Crystal; Case; Theory; Quadrupole coupling eQVzz/h of ⁶⁹Ga [MHz]; Net spin on the atom (in its Voronoi cell) [electrons]
gallium nitride GaN; substitutional Mg on the Ga site neighboring substitutional P on the N site (MgGa–PN), charge 0, spin 1/2, about C3v symmetry, nucleus: Ga with 4 N at 1.91 to 1.96 Å, 3.74 Å from the atom with the most spin, mean of 6 alike; DD-PBE0 on HSE06 geometries; -11.0; -0.001